According to r2SCAN+rVV10, C$_8$H$_{16}$Au$_2$N$_8$Ni (C2/m, #12) has an electron effective mass at 2° from the c axis of 0.18 m0, an electron effective mass m$_e$* along the b direction of 1.9 m0 and an electron mass in a direction 2° away from the perpendicular to the b–c plane of 3.0 m0.